DFT results

FeW₇B₄ (No. 74) (middle pair) was studied in r2SCAN meta-GGA, where its minimum Fe–Fe separation equals 4.118 Å.